monoclinic HfO$_2$ in P2$_1$/c, complex formed by the H interstitial and the N interstitial, charge +2, C1 symmetry, local vibrational mode: the highest of 4, mainly a stretch of N-H | PBEsol at r2SCAN's lattice (remark: the structure may be metastable in r2SCAN) | harmonic wavenumber 3064 cm-1
the gas-phase dissociative ionization e⁻ + CuCp(thf) → CuCp + THF⁺ + 2 e⁻, thf: tetrahydrofuran | PBE0-D3(BJ)//ωB97X-D3(BJ) (remark: not checked against measurements) | thermochemical threshold energy at 0 K 10.14 eV
amorphous InGaZnO4, In atom (bonded to 5 O; 3.81 Å from the defect) at an O vacancy (charge +2; the missing O was bonded to 1 Ga and 2 Zn; nearest metals Zn at 2.0 Å, Zn at 2.0 Å, Ga at 2.6 Å, Ga at 2.9 Å and In at 3.7 Å) | HSE06 on r2SCAN geometries (remark: such values missed their lab check, which had only other elements; a learned potential made the glass; includes a lasting rearrangement of the glass; the sign means little, as η is near 1) | quadrupole coupling C_Q of ¹¹⁵In 249 MHz
adsorbate-free Ru(0001), surface Ru atom (bonded to 9 Ru, and to Cl of the adsorbate; level with the adsorbate-free surface's top heavy atom; one of 9 alike) beside reacted PCl3 (split into P (on Ru) and 3 × Cl (on Ru)), coverage 0.99 per nm² | r2SCAN ΔSCF on r2SCAN+rVV10 geometries (remark: its lab check passed, but had no case like this; other products may be lower) | core-level Ru 3d5/2 binding energy (from the Fermi level, calibrated to one measured line) 279.77 eV | core-level Ru 3d5/2 binding-energy shift (relative to the substrate's own line) -0.22 eV | initial-state part of the Ru 3d5/2 shift (relative to the substrate's own line) -0.17 eV | final-state (screening) part of the Ru 3d5/2 shift (relative to the substrate's own line) -0.05 eV